Computed values

LaI$_{2}$Br (space group Cmcm, orthorhombic) / r2SCAN+rVV10 / net spin moment: 0.00 μ_B/atom
rubidium lead antimonide (RbPbSb) (space group Imm2, orthorhombic), temperature: 600, doping: 20 / r2SCAN meta-GGA / two-signed Seebeck coefficient at 600 K: 371 μV/K / PF(best axis)/PF(polycrystal) for hole doping: 2.99
intermetallic Ba$_{3}$CdIn$_{2}$ (space group P-3m1, trigonal), wavelength: 633, thickness: 10 / GGA-PBE / smallest eigenvalue of the plasma frequency tensor: 3.52 eV / 633 nm reflectivity: 69 % / Q$_{LSP}$ (−ε′/ε″) at 633 nm: 0.90 / L* colour parameter: 86 / CIELAB a*: -6 / CIE 1976 colour parameter b*: 12
intermetallic LaY (space group R-3m, rhombohedral) / GGA-PBEsol / atomic volume: 32.3 Å³/atom